DFT results

formula & symmetry & functional & lowest optical phonon at the zone centre (negative if imaginary) [cm⁻¹] \\
\hline
tetragonal LaRh4In6 & I-42m & PET-MAD-S 1.6 (machine-learned potential) & 38.86 \\
hexagonal Hf2AlB6 & P6/mmm & PET-OMat-S (machine-learned potential) & 103.1 \\
rhombohedral HgGaSbTe & R3m & PBEsol & 26.28 \\
rhombohedral Y3Se2 & R-3c & PET-OMat-S (machine-learned potential) & -49.75 \\
TaRuCo & P63/mmc & MACE-MPA-0 (machine-learned potential) & 86.15 \\
orthorhombic Ti3Ir & Immm & PET-OMat-S (machine-learned potential) & 136.9 \\
Pd3AuBi2Sb6 & R-3 & PET-OMat-S (machine-learned potential) & 27.34 \\
rhombohedral BaRhAg2In4 & R-3m & PET-OMat-S (machine-learned potential) & 45.55 \\
Ca3SeC3 & P-6m2 & PBEsol & 77.48 \\
cubic dinickel boride (Ni2B) & Fm-3m & PET-OMat-S (machine-learned potential) & 310.2 \\
monoclinic InGa4As4Sb & Cm & PBEsol & 50.52 \\
tetragonal LaAu4 & I4/mmm & PET-OMat-S (machine-learned potential) & 20.60 \\
LaZn2GaGe & Imm2 & PET-MAD-S 1.6 (machine-learned potential) & 40.11 \\
tetragonal LaPdGeP & P4/nmm & PBEsol & 57.60 \\
tetragonal Pd3Cu2 & P4/mmm & EAM (force field) & 44.99 \\
CdHgZn2Te4 & Cm & PBEsol & 21.99 \\
rhombohedral CaMgSbI & R-3m & MACE-MPA-0+D3(BJ) (machine-learned potential) & 33.47 \\
trigonal RbNaHgF6 & P312 & PET-MAD-S 1.6 (machine-learned potential) & 48.19 \\
monoclinic YSc2Te4 & C2/m & PBEsol & 69.95 \\
monoclinic Cs3Rb2I5 & C2/m & PET-MAD-S 1.6 (machine-learned potential) & 26.89 \\
tetragonal PtPd4Cu4 & I4/mmm & PBEsol & 93.22 \\
orthorhombic Y3Pt2PdIn2Sn & Amm2 & PET-OMat-S (machine-learned potential) & 81.48 \\
LaRhNiP2 & P4/nmm & PET-OMat-S (machine-learned potential) & 103.0 \\
Cu2MnSiS4 & I-42m & r2SCAN & 76.93 \\
monoclinic AcCN2F & P21/m & SevenNet-0 (machine-learned potential) & 66.50 \\
Al5P2As2Sb & R3m & SevenNet-l3i5 (machine-learned potential) & 45.88 \\
tetragonal YPd7Si2 & I4/mmm & SevenNet-l3i5 (machine-learned potential) & 64.53 \\
trigonal Ag2Al7 & P-31m & PBEsol & 74.65 \\
tetragonal Ca4AlSn3 & I4/mcm & PBEsol & 68.44 \\
cubic La6NiSn2 & Fm-3m & PET-OMat-S (machine-learned potential) & 31.39 \\
tetragonal VCo4Ga3 & I4/mmm & MACE-MPA-0 (machine-learned potential) & 141.5 \\
rhombohedral RuCo3Cu & R3m & PBEsol & 79.45 \\